{"compound": "m-HfO2", "system": "N–Ti complex (N_O–Ti_Hf), charge +2, spin 1/2, on the O site with 3 Hf at a mean 2.08 Å, about C1 symmetry, nucleus: Hf with 7 O at 2.02 to 2.25 Å, 3.04 Å from the atom with the most spin", "method": "HSE06 hybrid DFT", "remark": "hardly checked against measurements for such a metal; the isotropic part lacks core polarization", "A_iso(¹⁷⁷Hf) [MHz]": 29.5, "axial part (A∥ − A_iso)/2 of the ¹⁷⁷Hf hyperfine tensor [MHz]": 2.80}
{"compound": "amorphous In-Ga oxide (In:Ga = 2:1)", "system": "O atom (bonded to 3 In and 1 Ga; 2.87 Å from the defect) at an O vacancy holding one H (charge -1; as H on metal; the missing O was bonded to 3 In and 1 Ga; nearest metals In at 1.9 Å, Ga at 2.1 Å, In at 2.1 Å, In at 2.6 Å and In at 3.3 Å)", "method": "HSE06 on r²SCAN geometries", "remark": "such values missed their lab check; a learned potential made the glass; the structure isn't a minimum in HSE06; it may ionize in a larger cell; metals trap two of the electrons, and in HSE06 such forms are almost never as stable as charge +1", "¹⁷O C_Q [MHz]": -3.38}
{"compound": "amorphous multicomponent oxide with In, Ga and Zn cations in a mole ratio of 3:1:2", "system": "O atom (bonded to 1 In, 1 Ga and 2 Zn; 2.86 Å from the defect) at interstitial H (charge -1; as a hydroxyl; nearest metals Ga at 2.3 Å, Zn at 2.6 Å, In at 2.7 Å, Ga at 2.8 Å and In at 2.8 Å)", "method": "r2SCAN meta-GGA", "remark": "not checked against measurements; a learned potential made the glass; it may ionize in a larger cell; metals trap two of the electrons, and in HSE06 such forms are almost never as stable as charge +1; without the cell's charged background, about 0.2 eV higher per unit of positive charge; with the core hole its sign may differ", "O 1s XPS binding energy shift (initial-state approximation) referenced to the mean of all O sites in the defect-free film [eV]": 0.63, "initial-state oxygen 1s core-electron binding energy minus that of the same atom without the defect [eV]": -0.16}
{"compound": "HfSiO4", "space_group": "I41/amd, no. 141", "system": "Y–vacancy complex (Y_Hf–Va_O), defect charge of +1", "method": "r2SCAN meta-GGA", "remark": "such values missed their lab check, which had only other elements; the frozen core may make Hf's shifts 10 to 20% too large", "initial-state Hf 4f BE shift vs. pristine bulk (one atom, 3.0 Å from defect center) [eV]": 0.48, "initial-state Hf 4f BE shift vs. pristine bulk (one atom, 4.8 Å from defect center) [eV]": 0.45}
{"compound": "VSi2", "space_group": "P6222, no. 180", "system": "P in an interstitial position, ground-state configuration, P adjacent to 4 Si and 4 V, P2 gas as the P reservoir", "method": "RPBE on rescaled r²SCAN geometries", "remark": "not checked against measurements", "solution energy E_sol excluding zero-point energy [eV]": 3.22, "ZPE-corrected solution energy (ZPE from r2SCAN) [eV]": 3.27}
{"compound": "Ba+Nb co-substituted Hf0.5Zr0.5O2 with the tetragonal P42/nmc structure (cation-site fractions: 6.25% Ba, 12.5% Nb)", "system": "0 GPa, Hf13Zr13Nb4Ba2O64 quasirandom supercell, single configuration", "method": "DFT-LDA", "remark": "not checked against measurements; the tetragonal cell is distorted, and is tetragonal only on average", "computed electronic band gap (counting any defect levels) [eV]": 2.87}
{"compound": "amorphous HfO2 on amorphous In3GaZn2O8", "system": "Hf atom (bonded to 6 O at 2.02 to 2.47 Å and 1 H at 2.33 Å; bonded to the added H; 4.5 Å into the amorphous HfO2 from the interface) at interstitial H (charge +1; 5.6 Å into the amorphous HfO2 from the interface) in a stack", "method": "r²SCAN ΔSCF on HSE06 geometries", "remark": "atoms' shifts narrowly missed their lab check; one small model of the interface; the frozen core made Hf's shifts 21% too large in test molecules", "ΔEB(Hf 4f) referenced to the average line position inside the a-HfO2 layer without the defect [eV]": 0.59}
{"compound": "amorphous multicomponent oxide with In, Ga and Zn cations in a mole ratio of 10:1:1", "system": "In atom (bonded to 6 O; 3.79 Å from the defect) at an O vacancy holding two H (charge 0; as two H on metals; the missing O was bonded to 3 In and 1 Ga; nearest metals Ga at 1.8 Å, In at 2.3 Å, In at 2.4 Å, In at 2.5 Å and In at 3.6 Å)", "method": "LAK on r²SCAN geometries", "remark": "such values missed their lab check, which had only other elements; a learned potential made the glass; includes a lasting rearrangement of the glass", "QCC C_Q for In-115 [MHz]": 232}
{"compound": "thermal ALD of NiAl on Al-terminated NiAl(100) from Ni(CH2CHCH2)2, then Al(CH3)3, then H2", "system": "doses: 10 Pa for 2 s then 100 Pa for 10 s then 100 Pa for 10 s, with 5 s purges", "method": "a mean-field microkinetic model on rev-vdW-DF2 (worse than guessing on published processes)", "remark": "this model missed its lab check; growth from the precursor alone may be false; the model has no sink for the precursor's carbon, so any that stays limits growth; the cycles deposit an excess of the co-reactant's metal, with solid C favoured; the co-reactant alone keeps depositing its own metal", "net growth per cycle (GPC) of Al at 400 °C [atoms/nm²]": 3.3, "net growth per cycle (GPC) of Ni at 400 °C [atoms/nm²]": 0.028}
{"compound": "reaction Al(N(CH3)2)2(Me-amd)* → Al(N(CH3)2)(Me-amd)* + N(CH3)2* on Al/Cu-terminated θ-CuAl2(101)", "system": "Me-amd: N,N'-dimethylacetamidinate", "method": "optB88-vdW//rev-vdW-DF2", "remark": "this method puts whole depositions too far uphill", "ΔEr (each adsorbed species calculated separately) [eV]": -0.28}
{"compound": "single W adatom at a close-packed step of Rh(100)", "method": "DFT (PBEsol)", "remark": "the same calculation in r2SCAN+rVV10 missed its lab check on metal adatoms; the adatom is metastable, as it's lower once it enters or rearranges the surface", "energy change on adsorbing a free atom at the step's foot (negative if bound) [eV]": -8.790}
{"compound": "interstitial oxygen near the SiO2/Si(001) heterointerface", "system": "0.4 Å into the Si from interface 1, bonded to 2 Si at charge +2, bonded to 2 Si at charge -2", "method": "HSE06 hybrid DFT", "remark": "one site in one model; the defect moves or rebonds away from this site; its depth differs with its charge; this method missed its lab check", "isotropic part of the 29Si hyperfine tensor at the atom with the largest spin, charge state +1 [MHz]": -405.2}
{"compound": "beta-Si3N4", "system": "Al–Mg complex (Al_Si–Mg_Si), charge 0, spin 1/2, about C1 symmetry, nucleus: Si with 4 N at 1.72 to 1.74 Å, 1.73 Å from the atom with the most spin, mean of 2 alike", "method": "HSE06 hybrid DFT", "remark": "the isotropic part lacks core polarization", "weakest principal silicon-29 hyperfine coupling [MHz]": 26.8, "middle principal silicon-29 HFC value by magnitude [MHz]": 27.1, "largest-magnitude principal component of A(²⁹Si) [MHz]": 27.9}
{"compound": "Ag at the Ir(111)/3C-SiC(111) coincidence interface with Si-terminated SiC", "system": "areal solute density 1/0.77 nm⁻², commensurate 4:3 surface cells, θ = 30°, ε(SiC) = 1.9%, 1.9%", "method": "DFT (PBEsol)", "remark": "the same calculation in r2SCAN missed its lab check; an idealized interface, with no sites tried inside the SiC; the conductor would break within itself first", "Rice-Wang change in work of separation per solute atom, solute on the Ir fracture surface (negative if embrittling) [eV]": -0.45}
{"compound": "interstitial-type Na defect near the boundary of non-crystalline Al2O3 on non-crystalline InGaZn4O7", "system": "1.4 Å into the amorphous Al2O3 from interface 1, bonded to 6 O at charge +1", "method": "HSE06 hybrid DFT", "remark": "one site in one model; shallow levels aren't counted", "lowest-formation-energy charge state across the whole amorphous InGaZn4O7 band gap [e]": 1}
{"compound": "amorphous indium-gallium oxide (3:1 In:Ga)", "system": "In atom (neighbours O at 2.08, 2.14, 2.19, 2.22, 2.22 and 2.23 Å; nearest metal In at 3.15 Å; 2.58 Å from the defect) at interstitial H (charge +1; as a hydroxyl; nearest metals In at 2.6 Å, In at 2.6 Å, In at 2.6 Å, In at 2.8 Å and In at 3.2 Å)", "method": "r²SCAN ΔSCF", "remark": "not checked against measurements; a learned potential made the glass; includes a lasting rearrangement of the glass; without the cell's charged background, about 0.2 eV higher per unit of positive charge", "In 3d core-level binding energy shift relative to the In average in the defect-free film [eV]": -0.28}
{"compound": "zincblende GaP", "space_group": "F-43m, no. 216", "system": "P on the Ga site, charge +1, spin 1/2, about C3v symmetry, nucleus: Ga with 4 P at 2.34 to 2.36 Å, 2.34 Å from the atom with the most spin, mean of 3 alike", "method": "PBEsol on HSE06 geometries", "remark": "the isotropic part lacks core polarization", "isotropic hf interaction constant a of ⁶⁹Ga [MHz]": -18.5, "axial hyperfine coupling constant b of ⁶⁹Ga (with A∥ = a + 2b) [MHz]": 1.52}
{"compound": "GaN(10-10), outermost Ga atoms each bonded to one NH2, outermost N atoms each bonded to one H", "system": "reaction N-GaMe2* + NH2 → N-GaMe(NH2)* + Me (ligand's substitution by a radical; following N-H* + GaMe3 → N-GaMe2* + CH4; the grafted Ga is bonded to one N and one NH2 of the surface), surface cell area 0.99 nm²", "method": "r²SCAN+rVV10", "remark": "not checked against measurements", "ΔE‡ (from the adsorbed state) [eV]": 0.83, "apparent activation energy (TS relative to the separated reactants) [eV]": 0.61, "reverse barrier from the adsorbed products [eV]": 1.73, "max(Ej − Ei) over all states i and later states j of the reaction path, including the desorbed state [eV]": 0.83}
{"compound": "transition state for gas-phase ligand exchange between InF3 and SiCl(CH3)3 to give InClF2 and SiF(CH3)3", "system": "singlet pathway", "method": "ωB97X-D3(BJ)", "d(Si–F) of the forming bond [Å]": 2.03, "forming-bond Si-F Mayer BO": 0.41}
{"compound": "α-cristobalite SiO2(101) with 4.9 Si-CH3 per nm²", "system": "etch step (*O)3Si(CH3) + HCl(g) → (*O)2SiCl(CH3) + *OH (HCl breaking the Si-O back bond), 1.63 nm² cell", "method": "transition-state theory on RPBE//r²SCAN+rVV10", "remark": "r2SCAN+rVV10 missed its lab check on barriers", "log10 of the forward rate per vacant site (s⁻¹) from the gas at a reactant partial pressure of 1 Torr and 25 °C": -29.6, "log10 of the forward rate per vacant site (s⁻¹) from the gas at a reactant partial pressure of 1 Torr and 250 °C": -15.9, "log10 of the forward rate per vacant site (s⁻¹) from the gas at a reactant partial pressure of 1 Torr and 600 °C": -8.6}
{"compound": "Ni5Al3", "space_group": "Cmmm, no. 65", "system": "interstitial Al, with lattice parameters ordered a < b", "method": "r2SCAN meta-GGA", "remark": "not checked against measurements; its lowest form is Al on Ni's site plus Ni interstitial; a lower path may exist; the path runs obliquely to this direction", "ΔVm (b axis) [Å3]": 1.4, "harmonic transition state theory (hTST) attempt frequency for jumps along b [THz]": 43}
{"compound": "Cl_O in amorphous In-Ga-Zn-O (In:Ga:Zn = 5:1:3)", "method": "HSE06 hybrid DFT", "remark": "a learned potential made the glass; not checked against measurements; a lower hop is often missed; one hop doesn't show how mobile it is", "standard deviation over sites of the lowest single-hop barrier for Cl migration, charge +1 [eV]": 0.71}
{"compound": "interstitial Ir atom in a-SiOₓ (x = 1.5)", "system": "in the +2 charge state, mean over the most stable site of each cell", "method": "r2SCAN meta-GGA", "remark": "the glass is a bond-switching model", "total spin magnetic moment [Bohr magnetons]": 1}
{"compound": "Si2CN4", "space_group": "Aea2", "system": "interstitial Pt, with the pure elements as reservoirs", "method": "r²SCAN with HSE06 band edges", "remark": "a lower state may be missing; not checked against measurements", "midgap formation energy [eV]": 3.15, "favored charge state for the Fermi level at the gap center [e]": 0.00}